Formula  Symmetry  Case  Method  Result  experiment
Zr6IrSb2  P-62m  -  DFT (r2SCAN)  unit cell dimension a 7.876 Å; c-axis lattice parameter 3.664 Å; D_calc 8.293 g/cm3; nearest-neighbor distance averaged over all atoms 2.867 Å; shortest Ir–X distance (X in the first shell) 2.685 Å; longest Ir bond length in the first coordination shell 2.685 Å  -
bismuth telluride  R-3m  under 2 GPa pressure  DFT (r2SCAN)  unit cell dimension a 4.383 Å; c-axis lattice parameter 29.13 Å; D_calc 8.232 g/cm3; nearest-neighbor distance averaged over all atoms 3.123 Å; shortest Bi–X distance (X in the first shell) 3.099 Å; longest Bi bond length in the first coordination shell 3.324 Å  Bi2Te3 (R-3m) at ambient pressure: a = 4.383, c = 30.487 Å (293 K, maximum-melting composition, slightly Bi-rich), density = 7.7 g/cm³ (300 K)
AgSn2Sb  R-3m  -0.5% biaxial strain in the (0001) plane  DFT (r2SCAN)  unit cell dimension a 4.217 Å; c-axis lattice parameter 20.40 Å; D_calc 7.405 g/cm3; nearest-neighbor distance averaged over all atoms 2.933 Å; shortest Ag–X distance (X in the first shell) 2.894 Å; longest Ag bond length in the first coordination shell 2.894 Å  -
SrHOCl  C2/m  -  hybrid DFT (HSE06)  unit cell dimension a 10.40 Å; b 4.230 Å; c-axis lattice parameter 7.203 Å; D_calc 3.045 g/cm3; nearest-neighbor distance averaged over all atoms 1.821 Å; conventional unit cell angle β 105.5 deg  -